Crystal; Space group; System; Functional; Result
PdPtMg₃; Cmcm; (010)-oriented surface, 15.9 Å film; HSE; DOS within ~0.2 eV of E_F 0.297 states/eV per atom
NiCuO₂; -; slab model of the (100) surface, about 7 Å thick (on the ordered crystal's own axes), with Na for the outermost Cu; BEEF-vdW; total magnetic moment per atom 0.10 μB/atom